DFT results

the Ti$_4$V$_2$O$_9$ (10$\bar{1}$4) surface in P$\bar{3}$c1 was studied in r2SCAN, where its surface energy equals 1.50 J m⁻².